{"formula": "monoclinic HfO2", "sg": "P21/c", "case": "Rh on Hf's site, net spin 1 μB at charge -2 and 0 μB at charge -3, in a metastable form at charge -3", "xc": "DFT-r2SCAN", "remark": "a lower electronic state was found; one vibration describes it poorly; the host also self-traps holes; from an extrapolated curve; such barriers missed their lab check, and real ones can be far lower", "hole capture barrier E_b (classical, CCD, initial charge state q = -3) [eV]": 1.73}